ReCoGe (P-62m, No. 189) by PBEsol => atomic volume 13 Å3/atom
GeCl3F3Si (C2/m, No. 12), at 1 gigapascals by rVV10 => atomic volume 21 Å3/atom
EuAu (Cmcm) by PET-OMat-S (machine-learned potential) (remark: without LO-TO splitting) => highest optical phonon frequency at Γ 102 cm⁻¹
indium sesquioxide (In2O3) (C2/m, No. 12), +3% equibiaxial strain in (001) by GW (G₀W₀@r2SCAN) => calculated band gap 1.7 eV [measured: unstrained In2O3 (Ia-3): band gap = 2.8 eV (indirect)]
Mn7Al2O6 (C2/m, No. 12) by HSE06 => atomic volume 14 Å3/atom
B2 PdIn, +3.6% biaxial strain parallel to (110), zero out-of-plane strain by HSE06 => near-Fermi-level density of states (DOS, window half-width ≈ 0.2 eV) 0.278 states/eV per atom, average Fermi velocity 13.17 10⁵ m/s
Au7Li (I4/mmm, No. 139) by LDA => near-Fermi-level density of states (DOS, window half-width ≈ 0.2 eV) 0.271 states/eV per atom
HfCrAl6 (P4/mmm, No. 123) by MACE-MPA-0 (machine-learned potential) => bulk elastic modulus 120 GPa
pyrochlore-type indium pyrosilicate, at 15 gigapascals by PBEsol => calculated band gap 2.4 eV
Lu5BiSe4 (Immm, No. 71) by PET-OMat-S (machine-learned potential) => bulk elastic modulus 74 GPa
r-boron nitride (R3m, No. 160), at 1.5 gigapascals by non-SCC DFTB+LJ (tight binding) => effective mass of electrons 0.79 m0
CH4N2Se (P21212, No. 18), at 3 gigapascals by LDA => effective mass of electrons 1.15 m0
RuIrNi4Al2C (P4/mmm, No. 123), +2.4% strain applied along the [110] axis by optPBE-vdW => calculated band gap 0.0 eV
carbon (C) (C2/m, No. 12) by vdW-DF2 => effective mass of electrons 0.47 m0 [measured: C (diamond, Fd-3m): electron mass = 0.386 m_e (single crystal, conductivity, time-resolved cyclotron resonance)]
KRb2Ag3O6 (C2/m, No. 12), C2/m site ordering, fraction of unlike pairs = 33% by HSE06 => calculated band gap 2.4 eV
ε-tellurium(IV) iodide, +0.75% strain applied along the [001] axis by LDA => effective mass of electrons 1.18 m0